Calculated properties

tetragonal stannic sulfide [I41/amd], Re-for-Sn substitution, on 1 of 8 sublattice sites
functional: r²SCAN
net magnetic moment of the simulation cell (spin only): 3 μB
largest local magnetic moment (spin contribution): 1.826 μB